rock salt europium sulfide (Fm$\bar{3}$m, no. 225); r2SCAN+D3; spin moment of Eu 6.78 μB
EuZn2P2 (P-3m1); r2SCANh; spin moment of Eu 6.87 μB
cubic perovskite europium titanate; BLYP; spin moment of Eu 6.64 μB
rock salt europium selenide; optB86b-vdW; spin moment of Eu 6.75 μB [experiment: ordered moment = 6.96 μB (NaCl type, for Eu, extrapolated to 0 K)]
rock salt europium telluride (Fm$\bar{3}$m, no. 225); rVV10; spin moment of Eu 6.82 μB [experiment: ordered moment = 6.94 μB (NaCl type, for Eu, extrapolated to 0 K)]
tetragonal Ir$_{2}$EuSi$_{2}$ (I4/mmm, no. 139); BEEF-vdW; spin moment of Eu 6.70 μB
EuOs4Sb12 (Im-3); r2SCAN+rVV10; spin moment of Eu 6.85 μB; spin moment of Os 0.14 μB
monoclinic EuPO$_{4}$ (europium phosphate) (P2$_{1}$/c, no. 14); PBE0; spin moment of Eu 5.92 μB
EuGa2Se4 (Fddd); rev-vdW-DF2; spin moment of Eu 6.81 μB
orthorhombic europium(III) fluoride; rev-vdW-DF2; spin moment of Eu 5.94 μB
rock salt europium monoxide; optB86b-vdW; spin moment of Eu 6.55 μB [experiment: ordered moment = 6.9 μB (rock salt, for Eu)]
Eu3In2P4 (Pnnm); optB86b-vdW; spin moment of Eu 6.72 μB
cubic Eu$_{3}$S$_{4}$ (europium(II,III) sulfide) (I$\bar{4}$3d, no. 220); rVV10; spin moment of Eu 6.42 μB
monoclinic EuKSiS$_{4}$ (P2$_{1}$, no. 4); HSE06+D3; spin moment of Eu 6.12 μB
orthorhombic CdEuGeSe$_{4}$ (Ama2, no. 40); r2SCAN+D4; spin moment of Eu 6.86 μB
Eu3Sb4S9 (Pnma); r2SCAN+D3; spin moment of Eu 6.78 μB
EuAuSb (P63/mmc); HSE06 hybrid DFT; spin moment of Eu 6.97 μB
orthorhombic EuLiPSe$_{4}$ (Ama2, no. 40); DFT (PBEsol); spin moment of Eu 6.70 μB
tetragonal EuSe$_{2}$ (europium diselenide) (I4/mcm, no. 140); vdW-DF2; spin moment of Eu 6.76 μB
EuMg2Sb2 (No. 164); r2SCAN meta-GGA; spin moment of Eu 6.88 μB
double perovskite EuBa$_{2}$SbO$_{6}$; r2SCANh; spin moment of Eu 5.89 μB
EuBiW2O9 (Pnma); HSE06 hybrid DFT; spin moment of Eu 5.89 μB
cubic EuB$_{6}$ (europium hexaboride) (Pm$\bar{3}$m, no. 221); vdW-DF3-opt2; spin moment of Eu 6.65 μB
EuCd2P2 (No. 164); RPBE; spin moment of Eu 6.80 μB
K2EuSiSe5 (P21/c); optB88-vdW; spin moment of Eu 6.76 μB
Li2EuGeS4 (I-42m); rev-vdW-DF2; spin moment of Eu 6.79 μB
EuIn2As2 (P63/mmc); LAK; spin moment of Eu 6.90 μB